Calculated properties

surface decomposition of H2O* to OH* + H* on the Si termination of Mo3Si(110) | optB88-vdW//rev-vdW-DF2 (remark: the same calculation in rev-vdW-DF2 missed its lab check) | forward activation barrier from the adsorbed reactant: 0.97 eV | transition-state level on the energy profile, with the gas-phase reactant as zero: 0.36 eV
CH2CH(CH2)O(a) → CH2CHCH2(a) + O(a) on the Mo(111) facet | r²SCAN+rVV10//rev-vdW-DF2 (remark: the same calculation in rev-vdW-DF2 missed its lab check) | forward activation barrier from the adsorbed reactant: 0.44 eV
the reaction W((CH3)3CN)2(CH3NCH2)(N(CH3)2)* → W((CH3)3CN)2(N(CH3)2)* + CH3NCH2* on W(110) | optB88-vdW//rev-vdW-DF2 (remark: the same calculation in rev-vdW-DF2 missed its lab check; the barrier may be too low, as DFT didn't follow the whole path; an earlier saddle may be higher) | forward activation barrier from the adsorbed reactant: 0.37 eV
the reaction AlHCl* → AlH* + Cl* on Al-terminated γ-TiAl(110) | rev-vdW-DF2 (remark: this method missed its lab check) | forward activation barrier from the adsorbed reactant: 0.25 eV
the reaction Cu(hfac)2* → Cu(hfac)* + hfac* on Al-terminated θ-CuAl2(001) precovered with 15.9 Al per nm², 1.83 nm² cell, hfac: hexafluoroacetylacetonate | RPBE//rev-vdW-DF2 (remark: it may split as it lands) | forward activation barrier from the adsorbed reactant: 0.09 eV
CH3NH2* ⟶ CH3NH* + H* dissociation on the mixed Ru/Si-terminated (110) facet of RuSi (CsCl type) | rev-vdW-DF2 (remark: this method missed its lab check) | forward activation barrier from the adsorbed reactant: 1.31 eV | transition-state level on the energy profile, with the gas-phase reactant as zero: 0.14 eV
surface reaction MoO(NH)(ads) → Mo(NH)(ads) + O(ads) on the Mo/N-terminated (001) plane of β-Mo2N | rev-vdW-DF2 (remark: this method missed its lab check; the saddle has no imaginary mode on a rigid slab) | forward activation barrier from the adsorbed reactant: 2.12 eV
the reaction cyclo[CH2CHCHCHCH2CHCHCH]* → cyclo[CH2CHCHCHCHCHCHCH]* + H* on Si-terminated PtSi(011) (axes b < a < c) | rev-vdW-DF2 (remark: this method missed its lab check) | forward activation barrier from the adsorbed reactant: 0.84 eV
the reaction RuCp2* → Ru(cyclo[CCHCHCHCH])(Cp)* + H* on Ru(0001) precovered with 1.3 (Cp) per nm², 1.59 nm² cell | r²SCAN+rVV10//rev-vdW-DF2 (remark: the same calculation in rev-vdW-DF2 missed its lab check on clean surfaces' barriers; the top lies below the separated reactants or products) | forward activation barrier from the adsorbed reactant: -0.03 eV
CH3CH2CH(a) → CH3CH2C(a) + H(a) on the Co(0001) facet | RPBE//rev-vdW-DF2 | forward activation barrier from the adsorbed reactant: 0.13 eV
the reaction cyclo[CH(SiH)CHCHCHCH]* → (Cp)* + SiH* on Si-terminated IrSi(011) (axes b < a < c) | rev-vdW-DF2 (remark: this method missed its lab check; the saddle has no imaginary mode on a rigid slab) | forward activation barrier from the adsorbed reactant: 0.48 eV
dissociation of adsorbed cyclo[CH(SiH)CHCHCHCH] into cyclo[CH(Si)CHCHCHCH]* and H* on Ni/Si-terminated NiSi(111) | RPBE//rev-vdW-DF2 (remark: the saddle is mainly another motion than the bond's breaking) | forward activation barrier from the adsorbed reactant: 0.51 eV
the reaction CH3CH2CHC* → CH3CHCHC* + H* on Al-terminated RuAl(100) | r²SCAN+rVV10//rev-vdW-DF2 (remark: the same calculation in rev-vdW-DF2 missed its lab check) | forward activation barrier from the adsorbed reactant: 1.31 eV
elementary step SiBr2I2* + * → SiBrI2* + Br* on C54-TiSi2(111) with Si termination | RPBE//rev-vdW-DF2 (remark: the path may rise further; only an estimate, as no saddle converged; further bonds break past the saddle; the reactant is unbound in this method, so this means little) | forward activation barrier from the adsorbed reactant: 0.49 eV
reaction Ni(tmeda)* → Ni* + tmeda* on Ni-terminated δ-Ni2Si(100) (axes b < a < c), tmeda: tetramethylethylenediamine | optB88-vdW//rev-vdW-DF2 (remark: the same calculation in rev-vdW-DF2 missed its lab check) | forward activation barrier from the adsorbed reactant: 0.86 eV
Rh(CH2CHCH2)(CO)* dissociation into Rh(CH2CHCH2)* and CO* on Rh(211) | r²SCAN+rVV10//rev-vdW-DF2 (remark: the same calculation in rev-vdW-DF2 missed its lab check; the saddle is mainly another motion than the bond's breaking; the slab's lower magnetic state isn't used) | forward activation barrier from the adsorbed reactant: 0.40 eV
B–N bond cleavage in adsorbed BN, leaving B* and N*, on Al3Sc(111) with mixed Al/Sc termination | RPBE//rev-vdW-DF2 (remark: the surface itself rearranges) | forward activation barrier from the adsorbed reactant: 1.19 eV
reaction Ta((CH3)3CN)* → Ta(CH3C(CH2)(CH3)N)* + H* on Al-terminated Al3Ta(110) | optB88-vdW//rev-vdW-DF2 (remark: the same calculation in rev-vdW-DF2 missed its lab check; the barrier may be too low, as DFT didn't follow the whole path) | forward activation barrier from the adsorbed reactant: 0.96 eV
dissociation of adsorbed Si2Cl6 into 2 adsorbed SiCl3 on the Si-terminated Mo5Si3(110) surface | rev-vdW-DF2 (remark: this method missed its lab check; the path may rise further; a lower path, on which other bonds change too, may exist; only an estimate, as no saddle converged) | forward activation barrier from the adsorbed reactant: 0.62 eV | transition-state level on the energy profile, with the gas-phase reactant as zero: 0.10 eV
dissociation of adsorbed SiN into adsorbed N and Si on Ir(111) | rev-vdW-DF2 (remark: this method missed its lab check) | forward activation barrier from the adsorbed reactant: 0.23 eV
surface decomposition of SiFI3* to SiFI2* + I* on the Si termination of NiSi2(111) | rev-vdW-DF2 (remark: this method missed its lab check; the saddle is mainly another motion than the bond's breaking) | forward activation barrier from the adsorbed reactant: 0.21 eV | transition-state level on the energy profile, with the gas-phase reactant as zero: -0.46 eV
the reaction SiBrCl* → SiBr* + Cl* on Si-terminated tetragonal MoSi2(112) | RPBE//rev-vdW-DF2 | forward activation barrier from the adsorbed reactant: 0.30 eV
surface decomposition of CH3C(C)CH2* to CH3C(C)CH* + H* on the Si termination of TaSi2(10-12) | optB88-vdW//rev-vdW-DF2 (remark: the same calculation in rev-vdW-DF2 missed its lab check; the surface itself rearranges) | forward activation barrier from the adsorbed reactant: 0.68 eV
surface decomposition of CH2CHCHC* to CHCHCHC* + H* on the Si termination of tetragonal-phase WSi2(112) | rev-vdW-DF2 (remark: this method missed its lab check; the surface itself rearranges) | forward activation barrier from the adsorbed reactant: 1.44 eV
Al(CH2CHCH2)I2* → AlI2* + CH2CHCH2* on Al/Co-terminated CoAl(110) | r²SCAN+rVV10//rev-vdW-DF2 (remark: the same calculation in rev-vdW-DF2 missed its lab check; an adsorbate has partly split; close to its periodic image, so may depend on the cell's size; only an estimate, as no saddle converged; the slab's lower magnetic state isn't used) | forward activation barrier from the adsorbed reactant: 0.85 eV
the reaction HI* → H* + I* on Al/Rh-terminated RhAl(110) | optB88-vdW//rev-vdW-DF2 (remark: the same calculation in rev-vdW-DF2 missed its lab check; the saddle is mainly another motion than the bond's breaking) | forward activation barrier from the adsorbed reactant: 0.01 eV | transition-state level on the energy profile, with the gas-phase reactant as zero: -0.62 eV
CHC(ads) → CH(ads) + C(ads) on mixed-terminated (Al/Ni) NiAl(110) | optB88-vdW//rev-vdW-DF2 (remark: the same calculation in rev-vdW-DF2 missed its lab check; the saddle has no imaginary mode on a rigid slab) | forward activation barrier from the adsorbed reactant: 1.44 eV
the reaction CH3N* → CH3* + N* on Hf/N-terminated HfN(100) | r²SCAN+rVV10//rev-vdW-DF2 (remark: the same calculation in rev-vdW-DF2 missed its lab check; the program warned about an electronic state) | forward activation barrier from the adsorbed reactant: 2.09 eV
Cu(P(CH3)3)(acac)(ads) → Cu(acac)(ads) + P(CH3)3(ads) on Cu(111), acac: acetylacetonate | rev-vdW-DF2 (remark: this method missed its lab check) | forward activation barrier from the adsorbed reactant: 0.37 eV | transition-state level on the energy profile, with the gas-phase reactant as zero: -1.43 eV
the reaction SiH2CH3* → SiHCH3* + H* on Sc/Si-terminated ScSi(010) (axes c < a < b) | rev-vdW-DF2 (remark: this method missed its lab check; the program warned about an electronic state) | forward activation barrier from the adsorbed reactant: 0.29 eV
C2(ads) → 2 C(ads) on TiN(100) (N/Ti termination) | r²SCAN+rVV10//rev-vdW-DF2 (remark: the same calculation in rev-vdW-DF2 missed its lab check) | forward activation barrier from the adsorbed reactant: 1.74 eV
the reaction PtO2* → PtO* + O* on Pt(111) | optB88-vdW//rev-vdW-DF2 (remark: the same calculation in rev-vdW-DF2 missed its lab check) | forward activation barrier from the adsorbed reactant: 1.10 eV | transition-state level on the energy profile, with the gas-phase reactant as zero: -1.86 eV